DFT results

Calculations on In2AgCuS2Se2 in P1 with MACE-MPA-0 (machine-learned potential) (remark: without LO-TO splitting) yield a highest optical phonon frequency at Γ of 284 1/cm.

Calculations on ordered Zr2PSe1.5S0.5 in Pm (uniaxial strain ∥ [100]: -2.25%, transverse dimensions constant) with rVV10 (remark: without LO-TO splitting) yield a highest optical phonon frequency at Γ of 368 1/cm.

With r²SCAN, we obtain for AlInBSb3 in Cm (remark: without LO-TO splitting) a highest optical phonon frequency at Γ of 536 1/cm.

With HSE, we obtain for RbSbCl3F in P1 (remark: without LO-TO splitting) a highest optical phonon frequency at Γ of 539 1/cm.